hexagonal B2Ru3Tm (P6/mmm), compare: mixture
functional: LDA against the same mixture
LDA decomposition energy (compound minus competing-phase mixture): 43 meV/atom

orthorhombic BePtGd (No. 62)
functional: r2SCAN
mass density: 11.26 g/cc
E$_{hull}$ (compound itself excluded from the hull): 77 meV/atom
E$_{coh}$ per atom: 5.33 eV atom⁻¹
Fermi-level density of states: 0.61 per eV per atom

orthorhombic CrMnCoO$_4$ (No. 74)
functional: r2SCAN+U
mass density: 5.16 g/cc
E$_{hull}$ (compound itself excluded from the hull): 18 meV/atom

hexagonal Hg$_3$AsSe$_4$Br (No. 186)
functional: r2SCAN+D4
total magnetic moment per atom: 0.00 μB/atom